DFT results

r2SCAN predicts that cubic AlNi [Pm3̄m, cubic] (fully relaxed (110)[11̄1] shear deformation) has a relative change in shear-plane spacing at 1.4% shear strain of 0.0 %, a relative change in shear-plane spacing at 3.5% shear strain of 0.2 %, a relative change in shear-plane spacing at 7% shear strain of 0.5 %, a relative change in shear-plane spacing at 10.5% shear strain of 0.9 %, a relative change in shear-plane spacing at 14% shear strain of 1.4 % and a relative change in shear-plane spacing at 17.5% shear strain of 1.9 %. dielectric-dependent range-separated hybrid r2SCAN gives Ge substituting for Sn in free-standing monolayer SnO (remark: an unsure charge correction; such values missed their lab check) a transition level ε(0/2+) measured from the VBM of 1.37 eV, a transition level ε(0/2+) measured down from the CBM of 4.25 eV and a vacuum-aligned ε(+2/0) of -5.68 eV. r2SCAN gives an O atom (bonded to 3 In; 3.55 Å from the defect) at an O vacancy holding one H (charge -1; as H on metal; the missing O was bonded to 3 In; nearest metals In at 2.1 Å, In at 2.2 Å, In at 2.4 Å, Ga at 2.9 Å and In at 3.5 Å) in amorphous In-Ga-Zn oxide (In:Ga:Zn = 10:1:1) (remark: not checked against measurements; a learned potential made the glass; it may ionize in a larger cell; metals trap two of the electrons, and in HSE06 such forms are almost never as stable as charge +1; includes a lasting rearrangement of the glass; without the cell's charged background, about 0.2 eV higher per unit of positive charge; with the core hole its sign may differ) an initial-state O 1s core-level binding energy shift relative to the O average in the defect-free film of -0.05 eV and an initial-state chemical shift of the O 1s XPS binding energy from the same atom's defect-free value of 0.21 eV. PBE0-D3(BJ)//ωB97X-D3(BJ) gives the gas-phase dissociative electron attachment e⁻ + C2HCl3 → CCl2 + CHCl⁻ (parent molecule: trichloroethylene) (remark: not checked against measurements) a 0 K thermochemical threshold energy of 4.66 eV. HSE06 predicts that the point defect Au_Si in diamond cubic Si (charge +1, spin 1, about Cs symmetry, nucleus: Si with 4 Si at 2.35 to 2.36 Å, 5.95 Å from the atom with the most spin, mean of 2 alike) (remark: the ground state is unsure) has a Voronoi spin population of the atom of 0.030 electrons, a s contribution to the site's PAW-sphere spin magnetisation of 0.002 electrons, a p-projected spin magnetization within the atom's PAW sphere of 0.013 electrons and a Nd↑ − Nd↓ in the atom's PAW sphere of 0.001 electrons. HSE06 gives N interstitial in a metal–insulator–metal stack of amorphous Al₂O₃ with Ru(0001) electrodes (d = 1.1 Å from the electrode's outermost plane, interface 1, 10.5×10¹³ cm^-2) (remark: one site in one model; run without spin) a ΔN_Bader of the electrode due to the defect (positive for electrons gained) of -0.81 and a net Bader charge of the N atom of -0.92 e. PBEsol ΔSCF on r2SCAN+rVV10 geometries gives a surface N atom (bonded to 2 H and 2 Si; donating 2 H bonds to N; 1.4 Å below the adsorbate-free surface's top heavy atom) beside the adsorbed product of the step N-MoF5* + NH3 → N-MoF4(NH2)* + HF (earlier: MoF6 binds at N-H and loses F as HF) on Si₃N₄(0001) (β phase, NH₂: 6.0 nm⁻², NH: 6.0 nm⁻²) (at a coverage of 0.67/nm²) (remark: its lab check passed, but had no case like this; the product may have lower forms) a N 1s core-electron binding energy (CEBE) from the adsorbate-free substrate's vacuum level on a scale anchored to one measured line of 403.10 eV and a N 1s relative binding energy (substrate line set to zero) of 2.55 eV. PBEsol on rescaled r2SCAN geometries gives Al [Fm-3m] (remark: not checked against measurements) a bulk ballistic conductance per unit area along [11̄0] at room temperature of 1.46 ×10¹⁵ S/m². LAK on r2SCAN geometries gives an In atom (bonded to 6 O; 4.00 Å from the defect) at an O vacancy holding one H (charge -1; as H on metal; the missing O was bonded to 2 Ga and 1 Zn; nearest metals Ga at 1.6 Å, Zn at 1.6 Å, Ga at 1.9 Å, Zn at 3.6 Å and Ga at 3.8 Å) in InGaZnO₄ with an amorphous structure (remark: such values missed their lab check, which had only other elements; a learned potential made the glass; metals trap two of the electrons, and in HSE06 such forms are almost never as stable as charge +1; includes a lasting rearrangement of the glass) a QCC C_Q for In-115 of 151 MHz. r2SCAN+rVV10 on rev-vdW-DF2 geometries gives an ordered monolayer of the phosphonic acid C11H26NO3P (R-PO(OH)2 → RPO3H* + H*, R = 11-aminoundecyl, H* on a surface anion) on clean (1̄11) surface of monoclinic HfO₂ (2.29 molecules per square nanometre, with 1 in the computational cell) (remark: this kind of calculation missed its lab check; such changes were mostly too negative; protons moved, so the layer isn't quite the equation's product) a change in work function after coating, taken as the vacuum-level step with band bending neglected of -1.89 eV. LAK predicts that cubic PZr [Fm3̄m, cubic] (remark: not checked against measurements) has a combined area of the spin-up and spin-down Fermi surfaces of 32.1 Å⁻², a ⟨vF⟩ of 8.84 ×10⁵ m/s and a DOS at EF of 0.447 states/(eV atom). rev-vdW-DF2 gives substitutional Mo on one Si site 2.7 Å below the Si-terminated IrSi(011) surface (lattice constants ordered b < a < c) (remark: a whole plane shifted sideways, so it may depend on the slab's size) a Mo height above the topmost atoms of the clean surface of -2.42 Å, a shift of Mo from its lattice site of 0.26 Å, a distance from the molybdenum atom to its nearest iridium neighbor of 2.40 Å, a distance from the molybdenum atom to its nearest silicon neighbor of 2.88 Å, a net Bader charge of Mo of 1.11 e and a maximum displacement of the host atoms of 0.47 Å.